Li2ScO2F [P-3m1] was studied in r2SCAN, where its volume equals 9.6 Å³/atom.
tetragonal Ba3Lu2O5Cl2 [I4/mmm, tetragonal] was studied in r2SCAN, where its bulk modulus equals 73 GPa.
Within r2SCAN, BaLaThSc2Si2S [P4/nmm] (remark: the magnetic order is undecided) is found to have a largest atomic moment of 0.29 μB, a magnetisation of 0.00 T, a size of the spin polarisation at Fermi level of 0.00 % and a lead of parallel spins over the best other order of -2.1 meV per magnetic atom.
orthorhombic GdBO3 [Pnma, orthorhombic] was studied in HSE06, where its calculated least direct gap equals 6.51 eV.